First-principles data

Q: What does TM give for V5Ir (Cmmm) (ε_biax = +3% in the (100) plane)?
A: The density of states within about 0.2 eV of the Fermi level is 0.870 states/eV per atom.

Task: estimate the DFT-LDA result for Ni3In (Pm-3m).
Answer: density of states within about 0.2 eV of the Fermi level 1.400 states/eV per atom, mean Fermi velocity 1.966 10⁵ m/s, largest spin moment on one atom 0.000 μB and spin polarisation near the Fermi level -29.96 %